First-principles data

ZrAg₃NaSe₄ in P4̄3m, No. 215
functional: MACE-MPA-0+D3(BJ) (machine-learned potential)
Hill shear modulus: 5.25 GPa
VRH-averaged elastic modulus E: 15.05 GPa
second-order elastic constant C11: 58.37 GPa
second-order elastic constant C12: 27.82 GPa
second-order elastic constant C44: 2.06 GPa
ν_VRH: 0.434

Cs2CdSnBr6 in Fm-3m
functional: PET-OMat-S (machine-learned potential)
Hill shear modulus: 8.54 GPa
VRH-averaged elastic modulus E: 22.67 GPa
second-order elastic constant C11: 40.01 GPa
second-order elastic constant C12: 12.81 GPa
second-order elastic constant C44: 6.20 GPa
ν_VRH: 0.327

Cs3Au2Br in Immm
functional: MACE-MPA-0+D3(BJ) (machine-learned potential)
Hill shear modulus: 4.49 GPa
VRH-averaged elastic modulus E: 11.89 GPa
ν_VRH: 0.323
polycrystalline longitudinal elastic wave velocity v_l: 1.804 km/s
S-wave velocity of the polycrystalline material: 0.922 km/s
Debye characteristic temperature from elastic data: 86.02 K

SnHfSi2O8 in P2/m
functional: PET-OMAD-S+D3(BJ) (machine-learned potential)
Hill shear modulus: 135.2 GPa
VRH-averaged elastic modulus E: 344.3 GPa
ν_VRH: 0.273
polycrystalline longitudinal elastic wave velocity v_l: 8.021 km/s
S-wave velocity of the polycrystalline material: 4.480 km/s
Debye characteristic temperature from elastic data: 691.8 K

Ga₂In₃AsSb₄ in Imm2, No. 44
functional: PET-MAD-S 1.6 (machine-learned potential)
Hill shear modulus: 24.44 GPa
VRH-averaged elastic modulus E: 62.46 GPa
ν_VRH: 0.278
Vickers hardness H_V from an empirical formula: 3.690 GPa
polycrystalline longitudinal elastic wave velocity v_l: 3.777 km/s
S-wave velocity of the polycrystalline material: 2.095 km/s

Y₂O₃ in R3̄c, No. 167
functional: r²SCAN
Hill shear modulus: 66.76 GPa
VRH-averaged elastic modulus E: 174.2 GPa
second-order elastic constant C11: 271.6 GPa
second-order elastic constant C12: 135.3 GPa
second-order elastic constant C13: 95.12 GPa
second-order elastic constant C33: 182.8 GPa
observed: Y2O3 (Ia-3): shear modulus 67 GPa, Young's modulus 180 GPa (ceramic, 298 K)

Sn₂Ge₃Si₃ in Cmm2, No. 35
functional: HSE
Hill shear modulus: 49.19 GPa
VRH-averaged elastic modulus E: 119.9 GPa
ν_VRH: 0.218
Vickers hardness H_V from an empirical formula: 7.427 GPa
polycrystalline longitudinal elastic wave velocity v_l: 5.464 km/s
S-wave velocity of the polycrystalline material: 3.280 km/s

SrThRbCsS₄ in P2/m, No. 10
functional: MACE-MPA-0 (machine-learned potential)
Hill shear modulus: 20.25 GPa
VRH-averaged elastic modulus E: 51.05 GPa
ν_VRH: 0.261
polycrystalline longitudinal elastic wave velocity v_l: 3.813 km/s
S-wave velocity of the polycrystalline material: 2.170 km/s
Debye characteristic temperature from elastic data: 225.8 K